Computed values

| Formula | Symmetry | System | Method | Result | experimental value |
|---|---|---|---|---|---|
| rhombohedral Rb₆Ba₂CaI₁₂ | R-3 | - | DFT-r2SCAN | bulk modulus K 11 GPa | - |
| ZrSnS4 | P2/c | - | r2SCAN+rVV10 | formation energy per atom -1.10 eV/atom | - |
| orthorhombic Rb₂PdSe₂ | Immm | - | r2SCAN+rVV10 | formation energy per atom -1.05 eV/atom | - |
| monoclinic SrTa₂H₆ | Cc | - | DFT-r2SCAN | net magnetic moment μ 0.00 Bohr magnetons per atom | - |
| BiAlSe2F4 | Cmme | - | r2SCAN+rVV10 | formation energy per atom -2.32 eV/atom | - |
| monoclinic PON | C2 | - | DFT-r2SCAN | mass density 2.13 g/cm^3; cohesion energy 4.73 eV/atom | - |
| Bi2SO5 | P1 | - | r2SCAN+rVV10 | formation energy per atom -1.46 eV/atom | - |
| orthorhombic TiGe₂N₄ | Imma | - | DFT-r2SCAN | mass density 5.77 g/cm^3; formation energy with respect to competing phases 162 meV per atom; cohesion energy 5.03 eV/atom | - |
| orthorhombic FeVF₇ | Imma | - | r2SCAN+U | mass density 3.10 g/cm^3 | - |
| orthorhombic CrBC | Pnma | nonmagnetic calculation | DFT-r2SCAN | formation energy per atom 0.09 eV/atom | - |
| rutile-type ZrO2 | P42/mnm | - | r2SCAN+U | mass density 5.30 g/cm^3 | ZrO2 (phase not stated): density = 5.8 g/cm³ (ceramic, 298 K) |
| monoclinic Ca₅Fe₂N₆ | C2/c | double counting: following, bands: pbesol, kelvin: 600 | PBEsol+DMFT at 600 K | proportion of states on the magnetic ions at the poorer edge of the DMFT band gap, defined as 0 if the gap is absent or set by a broad band 0.00 % | - |
| MgSiSb2 | I-42d | (110) surface | DFT-r2SCAN | valence band maximum below the vacuum level 5.12 eV | - |
| HgBeSe2 | I-42d | - | r2SCAN+rVV10 | net magnetic moment μ 0.00 Bohr magnetons per atom | - |
| cubic HgSc₈Cr₈F₄₈ | F-43m | - | r2SCAN+U | formation energy per atom -3.57 eV/atom | - |
| Fe3SeS2 | P-62m | - | DFT-r2SCAN | net magnetic moment μ 0.00 Bohr magnetons per atom | - |